O interstitial near the interface of a-Al₂O₃ and the (2̄01) face of β-phase Ga₂O₃ (charge-dependent bonding (+2: 2 Al + 1 O, -2: 3 Al), 3.1 Å within a-Al₂O₃ from interface 1) was studied in HISS (remark: one site in one model; the same calculation in HSE06 missed its lab check), where its (0/-2) charge transition level above the VBM of β-Ga₂O₃ equals 3.58 eV.
a near-interfacial V_O center in the SiO₂ (amorphous)/β-Ga₂O₃(2̄01) stack (β-Ga₂O₃ side of interface 2, 3.0 Å deep, site bound to 4 Ga atoms) was studied in HSE06 (remark: one site in one model; a metastable level; this method missed its lab check), where its (+1/0) charge transition level above the VBM of β-Ga₂O₃ equals 2.68 eV, its transition level below conduction band of β-Ga2O3 (+1/0) equals 1.52 eV, its +1/0 CTL referenced to the VBM of amorphous SiO₂ equals 3.06 eV and its trap level (+1/0) below EC of a-SiO₂ equals 4.41 eV.